First-principles data

Crystal	Method	Remark	Adsorption energy (in its physisorption well on the way in, negative if bound) [eV]	Adsorption energy (in its physisorption well on the way out, negative if bound) [eV]	Barrier to pass through the sheet from its deepest physisorption well [eV]
one NO molecule on free-standing graphene with a six-atom hole (one ring) whose 6 rim atoms are replaced by O	r2SCAN+rVV10	r2SCAN+rVV10 missed its lab check on the few such cases measured	-0.181	-0.117	0.128